Calculated properties

Ti<sub>5</sub>AgZn<sub>6</sub> (space group Immm, #71); DFT (r2SCAN); shear elastic modulus: 49.4 GPa; E: 129 GPa; negative ratio of transverse to axial strain: 0.31; crystallographic density D<sub>x</sub>: 6.63 g/cm³; hydrostatic bulk modulus: 112 GPa; Ranganathan–Ostoja-Starzewski anisotropy index: 3.3
Mn5Cr(PO4)6 (space group P1); r²SCAN+U; shear elastic modulus: 45.4 GPa; E: 122 GPa; negative ratio of transverse to axial strain: 0.35; crystallographic density D<sub>x</sub>: 3.47 g/cm³; hydrostatic bulk modulus: 134 GPa; Ranganathan–Ostoja-Starzewski anisotropy index: 2.1
ordered MgTe<sub>0.5</sub>S<sub>0.5</sub> (space group R3m, #160); r²SCAN+rVV10; shear elastic modulus: 16.3 GPa; E: 43.8 GPa; negative ratio of transverse to axial strain: 0.34; crystallographic density D<sub>x</sub>: 3.14 g/cm³; hydrostatic bulk modulus: 46.5 GPa; Ranganathan–Ostoja-Starzewski anisotropy index: 1.3
C<sub>10</sub>H<sub>10</sub>ClNO (space group P2<sub>1</sub>, #4); r²SCAN+rVV10; shear elastic modulus: 3.5 GPa; E: 9.8 GPa; negative ratio of transverse to axial strain: 0.38; crystallographic density D<sub>x</sub>: 1.46 g/cm³; hydrostatic bulk modulus: 13.3 GPa; Ranganathan–Ostoja-Starzewski anisotropy index: 11
TbReB<sub>4</sub> (space group Pbam, #55); DFT (r2SCAN); shear elastic modulus: 205 GPa; E: 479 GPa; negative ratio of transverse to axial strain: 0.17; crystallographic density D<sub>x</sub>: 10.3 g/cm³; hydrostatic bulk modulus: 240 GPa; Ranganathan–Ostoja-Starzewski anisotropy index: 0.02
Ba2ScHfSe6 (space group Fm-3m); r²SCAN+rVV10; shear elastic modulus: 30.0 GPa; E: 77.6 GPa; negative ratio of transverse to axial strain: 0.29; crystallographic density D<sub>x</sub>: 5.74 g/cm³; hydrostatic bulk modulus: 62.2 GPa; Ranganathan–Ostoja-Starzewski anisotropy index: 0.69
InTi4N2S (space group P-6m2); DFT (r2SCAN); shear elastic modulus: 108 GPa; E: 264 GPa; negative ratio of transverse to axial strain: 0.23; crystallographic density D<sub>x</sub>: 5.74 g/cm³; hydrostatic bulk modulus: 162 GPa; Ranganathan–Ostoja-Starzewski anisotropy index: 0.04
Co<sub>4</sub>Al<sub>11</sub> (space group P-1, #2); DFT (r2SCAN); shear elastic modulus: 69.2 GPa; E: 178 GPa; negative ratio of transverse to axial strain: 0.28; crystallographic density D<sub>x</sub>: 4.38 g/cm³; hydrostatic bulk modulus: 137 GPa; Ranganathan–Ostoja-Starzewski anisotropy index: 0.34
CuMg14NiO16 (space group P4/mmm); r²SCAN+U; shear elastic modulus: 125 GPa; E: 301 GPa; negative ratio of transverse to axial strain: 0.21; crystallographic density D<sub>x</sub>: 4.01 g/cm³; hydrostatic bulk modulus: 170 GPa; Ranganathan–Ostoja-Starzewski anisotropy index: 0.17
Hf<sub>2</sub>MnCo<sub>3</sub> (space group R-3m, #166); DFT (r2SCAN); shear elastic modulus: 78.4 GPa; E: 202 GPa; negative ratio of transverse to axial strain: 0.29; crystallographic density D<sub>x</sub>: 11.6 g/cm³; hydrostatic bulk modulus: 162 GPa; Ranganathan–Ostoja-Starzewski anisotropy index: 0.49
Y2O2(SO4) (space group C2/c); DFT (r2SCAN); shear elastic modulus: 52.4 GPa; E: 139 GPa; negative ratio of transverse to axial strain: 0.32; crystallographic density D<sub>x</sub>: 4.79 g/cm³; hydrostatic bulk modulus: 131 GPa; Ranganathan–Ostoja-Starzewski anisotropy index: 0.61
Ba<sub>7</sub>InSb<sub>2</sub>O<sub>2</sub> (space group I4/mmm, #139); r²SCAN+rVV10; shear elastic modulus: 21.1 GPa; E: 53.4 GPa; negative ratio of transverse to axial strain: 0.26; crystallographic density D<sub>x</sub>: 5.38 g/cm³; hydrostatic bulk modulus: 37.3 GPa; Ranganathan–Ostoja-Starzewski anisotropy index: 0.05
VCrIr<sub>2</sub> (space group P4/mmm, #123); DFT (r2SCAN); shear elastic modulus: 145 GPa; E: 368 GPa; negative ratio of transverse to axial strain: 0.27; crystallographic density D<sub>x</sub>: 14.9 g/cm³; hydrostatic bulk modulus: 266 GPa; Ranganathan–Ostoja-Starzewski anisotropy index: 0.45
La<sub>3</sub>Sc<sub>2</sub>S<sub>7</sub> (space group Cm, #8); DFT (r2SCAN); shear elastic modulus: 36.6 GPa; E: 94.9 GPa; negative ratio of transverse to axial strain: 0.30; crystallographic density D<sub>x</sub>: 4.32 g/cm³; hydrostatic bulk modulus: 76.9 GPa; Ranganathan–Ostoja-Starzewski anisotropy index: 0.57
LaMg2Ir2 (space group I4/mmm); DFT (r2SCAN); shear elastic modulus: 20.5 GPa; E: 57.3 GPa; negative ratio of transverse to axial strain: 0.40; crystallographic density D<sub>x</sub>: 9.18 g/cm³; hydrostatic bulk modulus: 93.5 GPa; Ranganathan–Ostoja-Starzewski anisotropy index: 4.2
Sr<sub>3</sub>ZrSi<sub>2</sub>O<sub>9</sub> (space group P2<sub>1</sub>/c, #14); DFT (r2SCAN); shear elastic modulus: 55.1 GPa; E: 141 GPa; negative ratio of transverse to axial strain: 0.28; crystallographic density D<sub>x</sub>: 4.27 g/cm³; hydrostatic bulk modulus: 104 GPa; Ranganathan–Ostoja-Starzewski anisotropy index: 0.10